First-principles data

[DFT (r2SCAN)] KLuZnSe3 in Cmcm: theoretical density = 5.33 g/cc, decomposition energy ΔE_d (compound minus competing phases) = 15 meV per atom, cohesive energy of the solid = 3.96 eV per atom
[DFT (r2SCAN)] Ni12P5 in I4/m: theoretical density = 7.79 g/cc, decomposition energy ΔE_d (compound minus competing phases) = -2 meV per atom, cohesive energy of the solid = 4.77 eV per atom, electronic density of states at the Fermi level N(E_F) = 0.55 per eV per atom; vs observed: density 7.64 g/cm³ (X-ray)
[DFT (r2SCAN)] wurtz-stannite Cu2HgSiS4: theoretical density = 5.24 g/cc, decomposition energy ΔE_d (compound minus competing phases) = -1 meV per atom, cohesive energy of the solid = 3.58 eV per atom; vs observed: density 5.218 g/cm³ (wurtz-stannite, 300 K, X-ray)
[r2SCAN+rVV10] LuMoO4 in P-1, no spin: theoretical density = 7.56 g/cc, cohesive energy of the solid = 6.54 eV per atom
[DFT (r2SCAN)] ThNi2In in Pmma: theoretical density = 10.17 g/cc, decomposition energy ΔE_d (compound minus competing phases) = 2 meV per atom, cohesive energy of the solid = 4.84 eV per atom, electronic density of states at the Fermi level N(E_F) = 0.43 per eV per atom
[DFT (r2SCAN)] ZrPt5Si in P4/mmm: theoretical density = 16.32 g/cc, decomposition energy ΔE_d (compound minus competing phases) = -24 meV per atom, cohesive energy of the solid = 6.55 eV per atom, electronic density of states at the Fermi level N(E_F) = 0.18 per eV per atom
[r2SCAN+U] spinel CoFe2O4: theoretical density = 5.16 g/cc, decomposition energy ΔE_d (compound minus competing phases) = 11 meV per atom; vs observed: density 5.29 g/cm³ (spinel, X-ray density)
[DFT (r2SCAN)] Hf5N4 in I4/m, nonmagnetic calculation: theoretical density = 13.62 g/cc, cohesive energy of the solid = 7.37 eV per atom, electronic density of states at the Fermi level N(E_F) = 0.431 per eV per atom
[DFT (r2SCAN)] MnFe3Al4 in P4/mmm: theoretical density = 5.25 g/cc, decomposition energy ΔE_d (compound minus competing phases) = -9 meV per atom, cohesive energy of the solid = 4.23 eV per atom, electronic density of states at the Fermi level N(E_F) = 0.36 per eV per atom
[r2SCAN+rVV10] Ca2CdSe3 in Cc: theoretical density = 3.65 g/cc, decomposition energy ΔE_d (compound minus competing phases) = 252 meV per atom, cohesive energy of the solid = 3.86 eV per atom
[r2SCAN+rVV10] Y3Pt4Ga7 in C2/m, nonmagnetic calculation: theoretical density = 10.12 g/cc, cohesive energy of the solid = 5.16 eV per atom, electronic density of states at the Fermi level N(E_F) = 0.419 per eV per atom
[r2SCAN+rVV10] CdIn2Ga2P4Se in R3m: theoretical density = 4.79 g/cc, decomposition energy ΔE_d (compound minus competing phases) = 54 meV per atom, cohesive energy of the solid = 3.40 eV per atom
[DFT (r2SCAN)] NaCl-type HoBi: theoretical density = 10.05 g/cc, decomposition energy ΔE_d (compound minus competing phases) = -281 meV per atom, electronic density of states at the Fermi level N(E_F) = 0.11 per eV per atom
[DFT (r2SCAN)] In4GeS4 in Pa-3: theoretical density = 4.71 g/cc, decomposition energy ΔE_d (compound minus competing phases) = -16 meV per atom, cohesive energy of the solid = 3.45 eV per atom
[r2SCAN+rVV10] Ti3Cd in Pm-3m, nonmagnetic calculation: theoretical density = 6.08 g/cc, cohesive energy of the solid = 3.98 eV per atom, electronic density of states at the Fermi level N(E_F) = 1.173 per eV per atom
[r2SCAN+rVV10] Ba3Ho4O9 in R32: theoretical density = 7.61 g/cc, decomposition energy ΔE_d (compound minus competing phases) = 24 meV per atom
[r2SCAN+rVV10] Hf2B3 in R-3m: theoretical density = 11.63 g/cc, decomposition energy ΔE_d (compound minus competing phases) = 9 meV per atom, cohesive energy of the solid = 7.43 eV per atom, electronic density of states at the Fermi level N(E_F) = 0.15 per eV per atom
[DFT (r2SCAN)] ZnMnF6 in R-3: theoretical density = 4.16 g/cc, decomposition energy ΔE_d (compound minus competing phases) = -77 meV per atom, cohesive energy of the solid = 3.90 eV per atom
[r2SCAN+rVV10] CuGeAsTe in Pmn2_1: theoretical density = 5.86 g/cc, decomposition energy ΔE_d (compound minus competing phases) = 15 meV per atom, cohesive energy of the solid = 3.51 eV per atom, electronic density of states at the Fermi level N(E_F) = 0.15 per eV per atom
[DFT (r2SCAN)] LiSr3Pd in P-1: theoretical density = 3.42 g/cc, decomposition energy ΔE_d (compound minus competing phases) = 28 meV per atom, cohesive energy of the solid = 2.47 eV per atom, electronic density of states at the Fermi level N(E_F) = 0.57 per eV per atom
[DFT (r2SCAN)] Y7MoNi8Bi8 in F-43m: theoretical density = 9.00 g/cc, decomposition energy ΔE_d (compound minus competing phases) = 109 meV per atom, cohesive energy of the solid = 4.31 eV per atom
[DFT (r2SCAN)] KPdSn3 in I4mm: theoretical density = 6.16 g/cc, decomposition energy ΔE_d (compound minus competing phases) = 16 meV per atom, cohesive energy of the solid = 3.26 eV per atom, electronic density of states at the Fermi level N(E_F) = 0.45 per eV per atom
[DFT (r2SCAN)] Sc5AsTe5 in C2/m: theoretical density = 5.36 g/cc, decomposition energy ΔE_d (compound minus competing phases) = 47 meV per atom, cohesive energy of the solid = 4.56 eV per atom, electronic density of states at the Fermi level N(E_F) = 0.44 per eV per atom
[DFT (r2SCAN)] corundum-type Tl2O3: theoretical density = 10.54 g/cc, decomposition energy ΔE_d (compound minus competing phases) = 23 meV per atom, cohesive energy of the solid = 3.30 eV per atom, electronic density of states at the Fermi level N(E_F) = 0.04 per eV per atom; vs observed: Tl2O3 (Ia-3): cohesive energy 3.12 eV per atom (heats of formation); Tl2O3 (amorphous): density 9.65 g/cm³ (294 K)
[r2SCAN+rVV10] InGeS3 in P-31m: theoretical density = 4.19 g/cc, decomposition energy ΔE_d (compound minus competing phases) = 6 meV per atom, cohesive energy of the solid = 3.76 eV per atom
[DFT (r2SCAN)] Ti5CoSb2 in I4/mcm: theoretical density = 6.50 g/cc, decomposition energy ΔE_d (compound minus competing phases) = 40 meV per atom, cohesive energy of the solid = 4.63 eV per atom, electronic density of states at the Fermi level N(E_F) = 0.94 per eV per atom
[DFT (r2SCAN)] Ir4Ge in Cmmm: theoretical density = 18.26 g/cc, decomposition energy ΔE_d (compound minus competing phases) = 298 meV per atom, cohesive energy of the solid = 6.31 eV per atom, electronic density of states at the Fermi level N(E_F) = 0.90 per eV per atom
[DFT (r2SCAN)] Fe11Pt5 in P4/mmm: theoretical density = 12.39 g/cc, decomposition energy ΔE_d (compound minus competing phases) = 41 meV per atom, cohesive energy of the solid = 5.18 eV per atom, electronic density of states at the Fermi level N(E_F) = 0.64 per eV per atom
[DFT (r2SCAN)] Sm3ErO6 in Ia-3: theoretical density = 7.50 g/cc, decomposition energy ΔE_d (compound minus competing phases) = 7 meV per atom
[DFT (r2SCAN)] Sc4SiS3 in I4/mmm: theoretical density = 3.43 g/cc, decomposition energy ΔE_d (compound minus competing phases) = -4 meV per atom, cohesive energy of the solid = 5.52 eV per atom, electronic density of states at the Fermi level N(E_F) = 0.37 per eV per atom
[r2SCAN+rVV10] Ag2HgSnTe2S2 in P1, no spin: theoretical density = 6.34 g/cc, cohesive energy of the solid = 2.91 eV per atom
[DFT (r2SCAN)] ScTi3N4 in R-3m: theoretical density = 5.14 g/cc, decomposition energy ΔE_d (compound minus competing phases) = 3 meV per atom, cohesive energy of the solid = 6.66 eV per atom, electronic density of states at the Fermi level N(E_F) = 0.34 per eV per atom